Crystal  Symmetry  Theory  Result  measured
Na₂UTe₂O₁₀  C2/m  r2SCAN meta-GGA  hole mass (along b) 5.5 m_e; hole mass (at 15° from a) 19 m_e; hole mass (at 15° from the normal to the ab plane) 44 m_e  -
MnCoNiSi  F4̄3m  r2SCAN meta-GGA  site moments (Mn) 3.55 μB; site moments (Co) 1.53 μB; site moments (Ni) 0.76 μB  -
BaAg₂GeTeSe₃  P1  r2SCAN+rVV10  gap slope with pressure -75.4 meV/GPa; computed gap slope with log volume 2.37 eV; computed least direct gap slope with log volume 2.37 eV; hydrostatic bulk modulus 31.5 GPa  -
MnPtF₆  R3̄  r2SCAN + SOC  magnetic anisotropy constant 0.070 MJ/m³; magnetic anisotropy energy 0.046 meV per magnetic atom  -
Ta₂V₃Ge  P6₃/mmc  r2SCAN meta-GGA  permittivity at 633 nm (ε1) -2.9; permittivity at 633 nm (ε2) 28  -
Mg₁₀Ag₃Au₃  P6̄2m  r2SCAN meta-GGA  states at the Fermi level 0.29 per eV per atom  -
MgNiAl4  Cmcm  r2SCAN meta-GGA  elastic constant (C11) 136 GPa; elastic constant (C12) 48.3 GPa; elastic constant (C13) 77.4 GPa; elastic constant (C22) 182 GPa; elastic constant (C23) 70.2 GPa; elastic constant (C33) 119 GPa  -
Tl₆ICl₅  C2/m  r2SCAN+rVV10  electrons per atom (filled shells, Tl 6s) 1.9; band centre from the valence band top (filled shells, Tl 6s) -3.81 eV; electrons per atom (filled shells, Tl 6p) 0.8; electrons per atom (filled shells, I 5p) 5.2; band centre from the valence band top (filled shells, I 5p) -1.55 eV; electrons per atom (filled shells, Cl 3p) 5.4  -
Pd4AuIn  C2/m  r2SCAN meta-GGA  elastic constant (C44) 44.8 GPa; elastic constant (C55) 32.6 GPa; elastic constant (C66) 51.6 GPa; elastic constant (C15) 17.1 GPa; elastic constant (C25) -20.5 GPa; elastic constant (C35) -8.0 GPa  -
C₈H₈N₆O₁₂  P1̄  r2SCAN+rVV10  mean Bader charge (C) 0.84 e; mean Bader charge (H) 0.11 e; mean Bader charge (O) -0.67 e; mean Bader charge (N) 0.08 e  -
FeClF  P4₂/mmc  r2SCAN+U shifted to the HSE06 gap  refractive index at 589 nm (across c) 1.78; refractive index at 589 nm (along c) 1.81  -
La2Ru3B5  C2  r2SCAN meta-GGA  resistivity times mean free path along worst axis 59.6 ×10⁻¹⁶ Ω m²  -
CdS  P6₃mc  GW (G₀W₀@r2SCAN)  computed least direct gap 2.43 eV; quasiparticle weight at valence top 0.77; quasiparticle weight at conduction bottom 0.81; computed band gap with spin-orbit coupling 2.42 eV; computed least direct gap with spin-orbit coupling 2.42 eV  CdS (phase not stated): band gap 2.42 eV (direct, bulk); CdS (sphalerite, F-43m): band gap 2.42 eV (298 K)
Ni₈GaGe₂  C2/m  r2SCAN meta-GGA  states at the Fermi level 0.72 per eV per atom  -
K2CePuO6  Fm-3m  r2SCAN meta-GGA  magnetic moment 0.0 μB per atom  -
TiPd₈  I4/mmm  r2SCAN meta-GGA  absorption of a small sphere in water (400 to 700 nm) 10 μm²/μm³; absorption of a small sphere in water (700 to 1350 nm) 3.6 μm²/μm³  -